Formula & Symmetry & Theory & Shear modulus (VRH average) [GPa] & Aggregate Young's modulus Y (VRH) [GPa] & Poisson's ratio (Voigt–Reuss–Hill average) & Polycrystalline longitudinal sound velocity [km s⁻¹] & v_t (polycrystal) [km s⁻¹] & Debye characteristic temperature from elastic data [K] \\
\hline
In₂AgSb & No. 38 & PET-OMat-S (machine-learned potential) & 8.85 & 24.71 & 0.396 & 2.855 & 1.187 & 128.2 \\